Computed values

* trigonal BiCu2LaO4 in P-3m1: GAM E_f -1.43 eV per atom
* trigonal GeS2Se2W in P-3m1: r2SCAN (remark: doubtful: it includes the strain energy of another functional's geometry) E_f -0.29 eV per atom
* tetragonal IrLi2Mg in P4/mmm: optB86b-vdW E_f -0.07 eV per atom
* rhombohedral C7Si5V2 in R3m: r2SCAN E_f -0.17 eV per atom
* SnGe3P4 in C2/m: PET-OMAD-S+D3(BJ) (machine-learned potential) E_f 0.04 eV per atom
* Ag2SbGaTe4 in Aem2: PET-MAD-S 1.6 (machine-learned potential) E_f -0.12 eV per atom
* tetragonal B2CS in I-42d: PBEsol E_f -0.25 eV per atom
* monoclinic Cu9Ni in Cm: GAM (remark: doubtful: it includes the strain energy of another functional's geometry) E_f 0.05 eV per atom
* orthorhombic BCCoSc in Pmm2: r2SCAN+rVV10 E_f -0.34 eV per atom
* orthorhombic As4Co4Y3 in Immm: r2SCAN E_f -0.84 eV per atom
* tetragonal AsCr in I41md: r2SCAN E_f -0.16 eV per atom
* rhombohedral AlCdSbTe in R3m: SevenNet-l3i5 (machine-learned potential) E_f -0.31 eV per atom